an isolated pair of neutral Na and Fe atoms, lowest electronic state found, relative to the separate atoms; scalar-relativistic Hartree-Fock (remark: not checked against measurements); two-body interaction energy at 1 Å separation 57.69 eV; two-body interaction energy at 1.1 Å separation 37.74 eV; two-body interaction energy at 1.2 Å separation 25.13 eV; two-body interaction energy at 1.3 Å separation 17.24 eV; two-body interaction energy at 1.4 Å separation 12.24 eV; two-body interaction energy at 1.5 Å separation 9.046 eV
isolated system of one neutral scandium atom and one neutral niobium atom, lowest electronic state found, relative to the separate atoms; scalar-relativistic Hartree-Fock (remark: not checked against measurements); two-body interaction energy at 0.6 Å separation 869.2 eV; two-body interaction energy at 0.7 Å separation 524.9 eV; two-body interaction energy at 0.8 Å separation 317.1 eV; two-body interaction energy at 0.9 Å separation 194.4 eV; two-body interaction energy at 1 Å separation 124.6 eV; two-body interaction energy at 1.1 Å separation 80.93 eV
isolated system of one neutral rhodium atom and one neutral rhenium atom, lowest electronic state found, relative to the separate atoms; scalar-relativistic LDA (remark: not checked against measurements; lacks spin-orbit coupling, which matters here); two-body interaction energy at 1.8 Å separation -2.556 eV; two-body interaction energy at 2 Å separation -4.590 eV; two-body interaction energy at 2.2 Å separation -4.785 eV
an isolated pair of neutral H and Cs atoms, lowest electronic state found, relative to the separate atoms; scalar-relativistic r2SCAN (remark: not checked against measurements); two-body interaction energy at 0.25 Å separation 736.0 eV; two-body interaction energy at 0.3 Å separation 497.0 eV; two-body interaction energy at 0.35 Å separation 348.4 eV; two-body interaction energy at 0.4 Å separation 253.5 eV; two-body interaction energy at 0.45 Å separation 190.8 eV; two-body interaction energy at 0.5 Å separation 147.1 eV
isolated system of one neutral hydrogen atom and one neutral tungsten atom, lowest electronic state found, relative to the separate atoms; scalar-relativistic LDA (remark: not checked against measurements); two-body interaction energy at 0.3 Å separation 497.9 eV; two-body interaction energy at 0.35 Å separation 341.6 eV; two-body interaction energy at 0.4 Å separation 242.5 eV
isolated system of one neutral magnesium atom and one neutral technetium atom, lowest electronic state found, relative to the separate atoms; scalar-relativistic CCSD(T) (remark: not checked against measurements); two-body interaction energy at 0.6 Å separation 564.7 eV; two-body interaction energy at 0.8 Å separation 218.5 eV; two-body interaction energy at 1 Å separation 95.21 eV; two-body interaction energy at 1.1 Å separation 62.56 eV; two-body interaction energy at 1.2 Å separation 40.80 eV; two-body interaction energy at 1.3 Å separation 27.04 eV
isolated system of one neutral zirconium atom and one neutral iodine atom, lowest electronic state found, relative to the separate atoms; scalar-relativistic MP2 (remark: not checked against measurements); two-body interaction energy at 1.5 Å separation 39.26 eV; two-body interaction energy at 1.6 Å separation 25.97 eV; two-body interaction energy at 1.8 Å separation 9.718 eV
isolated system of one neutral neon atom and one neutral manganese atom, lowest electronic state found, relative to the separate atoms; scalar-relativistic CCSD(T) (remark: not checked against measurements); two-body interaction energy at 0.9 Å separation 72.73 eV; two-body interaction energy at 1 Å separation 47.71 eV; two-body interaction energy at 1.1 Å separation 30.83 eV; two-body interaction energy at 1.2 Å separation 20.10 eV; two-body interaction energy at 1.3 Å separation 13.10 eV; two-body interaction energy at 1.4 Å separation 8.423 eV
isolated system of one neutral boron atom and one neutral neon atom, lowest electronic state found, relative to the separate atoms; scalar-relativistic LDA (remark: not checked against measurements); two-body interaction energy at 1.2 Å separation 3.882 eV; two-body interaction energy at 1.3 Å separation 2.684 eV; two-body interaction energy at 1.4 Å separation 1.905 eV; two-body interaction energy at 1.5 Å separation 1.361 eV; two-body interaction energy at 1.6 Å separation 0.963 eV; two-body interaction energy at 1.8 Å separation 0.445 eV
isolated system of one neutral chromium atom and one neutral yttrium atom, lowest electronic state found, relative to the separate atoms; scalar-relativistic r2SCAN (remark: not checked against measurements); two-body interaction energy at 1.2 Å separation 41.64 eV; two-body interaction energy at 1.3 Å separation 25.38 eV; two-body interaction energy at 1.4 Å separation 15.20 eV; two-body interaction energy at 1.5 Å separation 8.967 eV; two-body interaction energy at 1.6 Å separation 4.873 eV; two-body interaction energy at 1.8 Å separation 1.083 eV
isolated system of one neutral lithium atom and one neutral germanium atom, lowest electronic state found, relative to the separate atoms; scalar-relativistic MP2 (remark: not checked against measurements); two-body interaction energy at 0.07 Å separation 11630.9 eV; two-body interaction energy at 0.1 Å separation 6807.1 eV; two-body interaction energy at 0.125 Å separation 4742.3 eV; two-body interaction energy at 0.15 Å separation 3448.0 eV; two-body interaction energy at 0.2 Å separation 1966.2 eV; two-body interaction energy at 0.25 Å separation 1209.3 eV
isolated system of one neutral bromine atom and one neutral molybdenum atom, lowest electronic state found, relative to the separate atoms; scalar-relativistic LDA (remark: not checked against measurements); two-body interaction energy at 1.3 Å separation 47.02 eV; two-body interaction energy at 1.4 Å separation 29.40 eV; two-body interaction energy at 1.5 Å separation 17.91 eV; two-body interaction energy at 1.6 Å separation 10.15 eV; two-body interaction energy at 1.8 Å separation 1.427 eV; two-body interaction energy at 2 Å separation -2.411 eV
free pair of neutral fluorine atoms, lowest electronic state found, relative to the separate atoms; scalar-relativistic LDA (remark: not checked against measurements); two-body interaction energy at 0.3 Å separation 857.1 eV; two-body interaction energy at 0.35 Å separation 592.6 eV; two-body interaction energy at 0.4 Å separation 413.9 eV; two-body interaction energy at 0.45 Å separation 292.0 eV; two-body interaction energy at 0.5 Å separation 207.5 eV; two-body interaction energy at 0.6 Å separation 106.0 eV
isolated system of one neutral nickel atom and one neutral yttrium atom, lowest electronic state found, relative to the separate atoms; scalar-relativistic PBE0 (remark: not checked against measurements); two-body interaction energy at 0.6 Å separation 978.7 eV; two-body interaction energy at 0.7 Å separation 537.3 eV; two-body interaction energy at 0.8 Å separation 298.5 eV; two-body interaction energy at 0.9 Å separation 172.6 eV; two-body interaction energy at 1 Å separation 102.8 eV; two-body interaction energy at 1.1 Å separation 61.89 eV
isolated system of one neutral boron atom and one neutral lanthanum atom, lowest electronic state found, relative to the separate atoms; scalar-relativistic MP2 (remark: not checked against measurements; less sure, as one determinant describes the pair poorly); two-body interaction energy at 0.5 Å separation 603.1 eV
an isolated pair of neutral Mn and Y atoms, lowest electronic state found, relative to the separate atoms; scalar-relativistic MP2 (remark: not checked against measurements); two-body interaction energy at 0.35 Å separation 4429.6 eV; two-body interaction energy at 0.4 Å separation 3057.2 eV; two-body interaction energy at 0.45 Å separation 2193.8 eV; two-body interaction energy at 0.5 Å separation 1607.9 eV; two-body interaction energy at 0.6 Å separation 905.4 eV; two-body interaction energy at 0.8 Å separation 297.6 eV
an isolated pair of neutral Ga and Tc atoms, lowest electronic state found, relative to the separate atoms; scalar-relativistic Hartree-Fock (remark: not checked against measurements); two-body interaction energy at 0.7 Å separation 607.8 eV; two-body interaction energy at 0.8 Å separation 363.4 eV; two-body interaction energy at 0.9 Å separation 228.4 eV; two-body interaction energy at 1 Å separation 147.4 eV; two-body interaction energy at 1.1 Å separation 96.40 eV; two-body interaction energy at 1.2 Å separation 63.98 eV
an isolated pair of neutral Zr and Te atoms, lowest electronic state found, relative to the separate atoms; scalar-relativistic r2SCAN (remark: not checked against measurements; r2SCAN's free Zr atom has a configuration that isn't the lowest in CCSD(T)); two-body interaction energy at 1.8 Å separation 8.464 eV; two-body interaction energy at 2 Å separation 0.778 eV; two-body interaction energy at 2.2 Å separation -2.730 eV; two-body interaction energy at 2.4 Å separation -4.042 eV
isolated system of one neutral palladium atom and one neutral cadmium atom, lowest electronic state found, relative to the separate atoms; scalar-relativistic LDA (remark: not checked against measurements); two-body interaction energy at 2.4 Å separation -1.568 eV
an isolated pair of neutral Si and Ti atoms, lowest electronic state found, relative to the separate atoms; scalar-relativistic CCSD(T) (remark: not checked against measurements); two-body interaction energy at 0.45 Å separation 923.1 eV; two-body interaction energy at 0.5 Å separation 685.7 eV; two-body interaction energy at 0.6 Å separation 409.7 eV; two-body interaction energy at 0.7 Å separation 266.6 eV; two-body interaction energy at 0.8 Å separation 176.8 eV; two-body interaction energy at 1 Å separation 70.88 eV
an isolated pair of neutral Si and Zr atoms, lowest electronic state found, relative to the separate atoms; scalar-relativistic LDA (remark: not checked against measurements); two-body interaction energy at 0.2 Å separation 10347.7 eV; two-body interaction energy at 0.25 Å separation 6350.3 eV; two-body interaction energy at 0.3 Å separation 4134.3 eV; two-body interaction energy at 0.35 Å separation 2843.7 eV; two-body interaction energy at 0.4 Å separation 2046.4 eV; two-body interaction energy at 0.45 Å separation 1504.6 eV
an isolated pair of neutral O and Mo atoms, lowest electronic state found, relative to the separate atoms; scalar-relativistic r2SCAN (remark: not checked against measurements); two-body interaction energy at 0.15 Å separation 11010.3 eV; two-body interaction energy at 0.2 Å separation 6470.2 eV; two-body interaction energy at 0.25 Å separation 4068.5 eV; two-body interaction energy at 0.3 Å separation 2659.0 eV; two-body interaction energy at 0.35 Å separation 1804.6 eV; two-body interaction energy at 0.4 Å separation 1270.2 eV
isolated system of one neutral palladium atom and one neutral gold atom, lowest electronic state found, relative to the separate atoms; scalar-relativistic Hartree-Fock (remark: not checked against measurements); two-body interaction energy at 1.5 Å separation 33.84 eV; two-body interaction energy at 1.6 Å separation 22.15 eV; two-body interaction energy at 1.8 Å separation 8.819 eV; two-body interaction energy at 2 Å separation 2.927 eV; two-body interaction energy at 2.2 Å separation 0.403 eV; two-body interaction energy at 2.4 Å separation -0.571 eV
isolated system of one neutral chlorine atom and one neutral lead atom, lowest electronic state found, relative to the separate atoms; scalar-relativistic r2SCAN (remark: not checked against measurements); two-body interaction energy at 0.7 Å separation 677.9 eV; two-body interaction energy at 0.8 Å separation 411.7 eV; two-body interaction energy at 0.9 Å separation 257.9 eV